{"formula": "monoclinic ZrO₂", "case": "Pd_{Zr} defect, net magnetization 2 μB (q = +2), 1 μB (q = +1), metastable geometry for q = +2", "xc": "HSE", "remark": "the same atoms are lower as another defect; the host also self-traps holes; such barriers missed their lab check, and real ones can be far lower", "classical barrier for hole capture at charge state +1 (configuration-coordinate diagram) [eV]": 0.13}
{"formula": "beta-Ga₂O₃", "sg": "C2/m", "case": "V_{Ga}–N_{O} complex, 4 O around the Ga site (mean 1.84 Å) and 3 Ga around the O site (mean 1.91 Å), M = 1 μ_B for charge +3, 0 μ_B for charge +2, charge +2 in its metastable form", "xc": "HSE", "remark": "one charge is never the lowest (negative U); the same atoms are lower as another defect; it has rearranged away from the named sites; such barriers missed their lab check, and real ones can be far lower", "classical barrier for electron capture at charge state +3 (configuration-coordinate diagram) [eV]": 0.03, "Eb (Marcus), electron capture, q = +3 [eV]": 0.03}
{"formula": "wurtzite AlN", "sg": "P6₃mc", "case": "Hᵢ–Be_{Al} complex, net magnetization 1 μB (q = -1), 0 μB (q = -2)", "xc": "DD-r2SCAN", "remark": "one charge is never the lowest (negative U); the pair isn't bound at some charges; from an extrapolated curve; such barriers missed their lab check, and real ones can be far lower", "classical barrier for hole capture at charge state -2 (configuration-coordinate diagram) [eV]": 1.86}
{"formula": "4H-SiC", "case": "V_{C}–P_{C} complex, at the h site of C and the k site of C, spin moment 0 μB in charge state +1 and 1 μB in charge state 0", "xc": "DD-r2SCAN", "remark": "one charge is never the lowest (negative U); from an extrapolated curve; such barriers missed their lab check, and real ones can be far lower", "classical barrier for electron capture at charge state +1 (configuration-coordinate diagram) [eV]": 0.21}
{"formula": "rutile TiO₂", "sg": "P4₂/mnm", "case": "Tc_{Ti} defect, net magnetization 3 μB (q = -2), 4 μB (q = -3)", "xc": "HISS", "remark": "a lower electronic state was found; the carrier changes its orbital on the way; depends on the cell's size; the host also self-traps holes; from an extrapolated curve; such barriers missed their lab check, and real ones can be far lower", "classical barrier for hole capture at charge state -3 (configuration-coordinate diagram) [eV]": 1.09}
{"formula": "corundum (Al₂O₃)", "case": "Hᵢ–Zn_{Al} complex, net magnetization 1 μB (q = +1), 0 μB (q = 0)", "xc": "r²SCAN", "remark": "from an extrapolated curve; such barriers missed their lab check, and real ones can be far lower", "classical barrier for hole capture at charge state 0 (configuration-coordinate diagram) [eV]": 0.09, "hole capture barrier from Marcus theory (initial charge state 0) [eV]": 0.10}
{"formula": "monoclinic HfO2", "sg": "P21/c", "case": "S on O's site next to interstitial H, on the O site with 3 Hf neighbours at a mean 2.08 Å, net spin 1 μB at charge +2 and 0 μB at charge +1", "xc": "HISS", "remark": "it has rearranged away from the named sites; one charge is never the lowest (negative U); such barriers missed their lab check, and real ones can be far lower", "classical barrier for electron capture at charge state +2 (configuration-coordinate diagram) [eV]": 1.31, "Eb (Marcus), electron capture, q = +2 [eV]": 2.00}
{"formula": "A-La₂O₃", "case": "Oᵢ defect, net magnetization 0 μB (q = +2), 1 μB (q = +1), metastable geometry for q = +1", "xc": "HSE", "remark": "one charge is never the lowest (negative U); from an extrapolated curve; such barriers missed their lab check, and real ones can be far lower", "classical barrier for electron capture at charge state +2 (configuration-coordinate diagram) [eV]": 0.01, "Eb (Marcus), electron capture, q = +2 [eV]": 0.03}
{"formula": "bixbyite In₂O₃", "sg": "Ia3̄", "case": "Hg_{In} defect, on In bonded to 6 O at 2.19 Å on average, magnetization 1 μB per cell at charge 0 and 0 μB per cell at charge -1", "xc": "HISS", "remark": "the host also self-traps holes; from an extrapolated curve; such barriers missed their lab check, and real ones can be far lower", "classical barrier for hole capture at charge state -1 (configuration-coordinate diagram) [eV]": 0.35}